Computed values

compound & symmetry & system & method & result \\
\hline
W$_2$FeB$_2$ & P4/mbm, #127 & selenium on the boron site, on 1 of 12 sublattice sites & r²SCAN & lattice constant a 5.797 Å; lattice constant c 3.220 Å; mean distance from the doped site to its nearest neighbour 2.219 Å; change in volume per atom 3.560 % \\
MgSc2B6 & - & (10-10) film, about 14 Å thick ({11-20} on the underlying hexagonal axes), with Y for the outermost Sc & vdW-DF2 & work function 3.2 eV \\
Y$_2$RhNiAl(100) & Imm2, #44 & thickness t = 8.2 Å & PET-OMat-S (machine-learned potential) & surface energy 1.3 J/m² \\
VW$_2$GeSi$_5$ & I4mm, #107 & - & PBEsol+DMFT & largest lasting moment of a d shell in the paramagnet 0.183 μB; largest instantaneous moment of a d shell 1.829 μB \\
Ru$_2$Co$_3$ & - & (100)-oriented slab, ~11 Å slab cut parallel to {211} of the cubic parent structure, with Fe occupying the outermost Ru sites & HISS & net moment 1.9 μB per atom \\
B2 PdAl & - & hafnium on the palladium site, with 3.7% hafnium & BEEF-vdW & density of states within about 0.4 eV of the Fermi level 0.353 states/eV per atom \\
CdZn$_3$S$_2$Te$_2$(11$\bar{2}$0) & P3m1, #156 & thickness t = 10.3 Å & HSE06 & calculated smallest direct gap 2.318 eV \\
Be2Hf & P6/mmm & - & r²SCAN & density of states within about 0.2 eV of the Fermi level 0.487 states/eV per atom; mean Fermi velocity 5.577 10⁵ m/s \\